Calculated properties

formula & symmetry & case & method & remark & formation energy [eV] \\
\hline
trigonal Al$_{3}$PAs$_{2}$ & P3m1 & neutral Al-site vacancy (VAl) (next to 3 As and 1 P), 24-atom cell, from the pure elements & AM05 & doubtful: it includes the strain energy of another functional's geometry & 4.0 \\
monoclinic WSeS & C2/m & neutral S-on-Se antisite (SSe) (site 1 of 2), 24-atom cell, from the pure elements & rev-vdW-DF2 & doubtful: it includes the strain energy of another functional's geometry & -0.6 \\
PbSnSe2Te & R3m & neutral Pb vacancy, 35-atom cell, from the pure elements & rVV10 & - & 2.1 \\
orthorhombic SrSnS$_{3}$ & Pnma & neutral Sn-site vacancy (VSn), 40-atom cell, from the pure elements & PET-OMAD-S+D3(BJ) (machine-learned potential) & - & 4.0 \\
trigonal MgBe$_{2}$As$_{2}$ & P$\bar{3}$m1 & neutral Be-on-Mg antisite (BeMg), 45-atom cell, from the pure elements & PET-OMat-S (machine-learned potential) & - & 1.7 \\
anti-NiAs-type NbN & - & neutral N-site vacancy (VN), 36-atom cell, N-rich & PET-MAD-S 1.6 (machine-learned potential) & - & 1.9 \\
hexagonal InAlO$_{3}$ & P6$_{3}$/mmc & neutral In self-interstitial ($\mathrm{In_{i}}$), 30-atom cell, from the pure elements & DFT (PBE) & doubtful: it includes the strain energy of another functional's geometry & 7.9 \\
Au2InGa2 & P63/mmc & neutral Au-on-In antisite, 30-atom cell, from the pure elements & DFT (r2SCAN) & - & 0.8 \\
Ge3Si5 & Amm2 & neutral H interstitial, 32-atom cell, Si-rich & PET-OMat-S (machine-learned potential) & - & 1.2 \\
cubic In$_{4}$N$_{3}$P & P$\bar{4}$3m & neutral P-site vacancy (VP), 32-atom cell, from the pure elements & DFT (LDA) & doubtful: it includes the strain energy of another functional's geometry & 1.3 \\
trigonal ZrSSe & P3m1 & neutral S-on-Se antisite (SSe) (site 1 of 3), 36-atom cell, from the pure elements & r2SCAN+D3(BJ) & - & -0.5 \\
TiTaCo6 & P4/mmm & neutral Co vacancy (next to 8 Co and 4 Ti), 32-atom cell, from the pure elements & MS2 & doubtful: it includes the strain energy of another functional's geometry & 2.8 \\
trigonal La$_{2}$MgIn$_{9}$ & P$\bar{3}$m1 & neutral Mg self-interstitial ($\mathrm{Mg_{i}}$), 36-atom cell, from the pure elements & DFT (r2SCAN) & - & 0.1 \\
Ga6P5As & Pmm2 & neutral As-on-P antisite (site 3 of 3), 24-atom cell, from the pure elements & PBEsol+D3 & doubtful: it includes the strain energy of another functional's geometry & 0.1 \\
trigonal HfZrTi$_{2}$S$_{8}$ & P3m1 & neutral Zr-on-Ti antisite (ZrTi) (site 2 of 2), 36-atom cell, from the pure elements & DFT (PBE) & doubtful: it includes the strain energy of another functional's geometry & -0.7 \\
cubic HfCo$_{2}$ & Fd$\bar{3}$m & neutral Hf-site vacancy (VHf), 24-atom cell, Hf-rich & DFT (PBEsol) & - & 2.5 \\